Simulation summary

With PBEsol, we obtain for monoclinic ordered In₀.₂₅Al₀.₇₅ in #12 a density of states within about 0.2 eV of the Fermi level of 0.432 states/eV per atom, a mean Fermi velocity of 12.29 10⁵ m/s, a Drude plasma energy (mean over directions) of 11.35 eV and a resistivity times mean free path, ρλ (mean over directions) of 5.883 10⁻¹⁶ Ω m². Calculations on hexagonal InYAl in #194 with r²SCAN yield a density of states within about 0.2 eV of the Fermi level of 0.386 states/eV per atom. Calculations on tetragonal AgIr₇ in #123 with rSCAN yield a density of states within about 0.2 eV of the Fermi level of 0.863 states/eV per atom. Calculations on K2CuCl in Cmcm with PBEsol+U yield a density of states within about 0.2 eV of the Fermi level of 0.219 states/eV per atom. With r2SCAN+rVV10, we obtain for tetragonal ScZrRuCu in #99 a density of states within about 0.2 eV of the Fermi level of 0.686 states/eV per atom, a Drude plasma energy (mean over directions) of 4.845 eV, a Drude plasma energy (in the basal plane) of 4.646 eV, a Drude plasma energy (along c) of 5.220 eV, a resistivity times mean free path, ρλ (mean over directions) of 10.32 10⁻¹⁶ Ω m² and a resistivity times mean free path, ρλ (in the basal plane) of 10.97 10⁻¹⁶ Ω m². With HSE06, we obtain for monoclinic Pd₅Ge in #12 (on the lattice of Ni5Ge) a density of states within about 0.2 eV of the Fermi level of 0.388 states/eV per atom. Calculations on trigonal AlPbTe₃ in #162 with vdW-DF3-opt2 yield a density of states within about 0.2 eV of the Fermi level of 0.687 states/eV per atom. Calculations on tetragonal TaNb₂Rh₃ in #123 with PBEsol yield a density of states within about 0.2 eV of the Fermi level of 0.791 states/eV per atom, a shear modulus (Hill average) of 88.51 GPa, a Young's modulus (Hill average) of 237.3 GPa, an elastic constant C11 of 403.9 GPa, an elastic constant C12 of 132.6 GPa and an elastic constant C13 of 188.8 GPa. Calculations on trigonal RuAl₃ in #164 with SG4 yield a density of states within about 0.2 eV of the Fermi level of 0.560 states/eV per atom, a Drude plasma energy (mean over directions) of 7.041 eV, a Drude plasma energy (in the basal plane) of 6.672 eV, a Drude plasma energy (along c) of 7.726 eV, a resistivity times mean free path, ρλ (mean over directions) of 7.780 10⁻¹⁶ Ω m² and a resistivity times mean free path, ρλ (in the basal plane) of 8.505 10⁻¹⁶ Ω m². Calculations on orthorhombic NbPt in #38 (+1% uniaxial strain along [001]) with r²SCAN yield a density of states within about 0.2 eV of the Fermi level of 0.854 states/eV per atom. With HSE12s, we obtain for orthorhombic NbVMo₂ in #44 a density of states within about 0.2 eV of the Fermi level of 0.563 states/eV per atom and a mean Fermi velocity of 5.970 10⁵ m/s. With r2SCAN+SOC, we obtain for tetragonal YZn₂Ga₂ in #139 (at 3 GPa) a density of states within about 0.2 eV of the Fermi level of 0.226 states/eV per atom. With LDA, we obtain for PdNiO2 in R-3m (-1% biaxial strain in the (0001) plane) a density of states within about 0.2 eV of the Fermi level of 0.597 states/eV per atom, a mean Fermi velocity of 3.197 10⁵ m/s, an energy relative to the unstrained cell of 2.430 meV/atom and a mean in-plane stress, positive in tension of -3.570 GPa. With PBEsol, we obtain for tetragonal Zr₃AgZn₂ in #123 (+0.8% biaxial strain in the (001) plane) a density of states within about 0.2 eV of the Fermi level of 0.662 states/eV per atom, an energy relative to the unstrained cell of 0.460 meV/atom and a mean in-plane stress, positive in tension of 0.510 GPa. With r2SCAN+rVV10, we obtain for orthorhombic MoNi₂ in #63 (on the lattice of MoRh2) a density of states within about 0.2 eV of the Fermi level of 0.909 states/eV per atom. Calculations on Au (gold) (+0.75% uniaxial strain along [111]) with PBEsol yield a density of states within about 0.2 eV of the Fermi level of 0.285 states/eV per atom, a mean Fermi velocity of 13.37 10⁵ m/s, a Drude plasma energy (mean over directions) of 8.948 eV, a Drude plasma energy (in the basal plane) of 8.978 eV, a Drude plasma energy (along c) of 8.888 eV and a resistivity times mean free path, ρλ (mean over directions) of 8.354 10⁻¹⁶ Ω m². In the lab, unstrained Au (Fm-3m) shows a plasma energy of 8.9 eV (Drude fit with constant interband permittivity), a plasma energy of 8.7 eV and a plasma energy of 9.01 eV (unscreened Drude value).